First-principles data

Compound & Method & Shortest C–Ir bond length between adsorbate and surface [Å] & Longest C-C bond length in the adsorbate [Å] \\
\hline
cyclo-C(CH2CH3)CH2CH2CH2CH adsorbed on Ir(111) & rev-vdW-DF2 & 2.14 & 1.55 \\